At the ωB97X-D3(BJ) level, the reactant complex of the gas-phase reaction CoCp(CO) + SiH(OSiH3)3 → CoH(Si(OSiH3)3)Cp(CO) (triplet; second reactant: a molecular model of a hydride; surface modeled: silica) shows an α minus β electron population on the first reactant's atoms of 1.91.

At the ωB97X-D3(BJ) level, the product complex (PC) for the ligand exchange PtF₆(g) + AlH(CH₃)₂(g) → PtHF₅(g) + Al(CH₃)₂F(g) (multiplicity = 3) shows an α minus β electron population on the first reactant's atoms of 0.98.

At the ωB97X-D3(BJ) level, the reactant complex of the gas-phase abstraction Ti(N(CH3)2)4 + H → Ti(CH3NCH2)(N(CH3)2)3 + H2 (2S+1 = 2) shows an α minus β electron population on the first reactant's atoms of 0.80.

According to ωB97X-D3(BJ), the transition state for the gas-phase ligand-exchange reaction ReCl₅ + Si₂H₆ → ReHCl₄ + SiH₃SiH₂Cl (on the triplet surface) has an α minus β electron population on the first reactant's atoms of 1.99.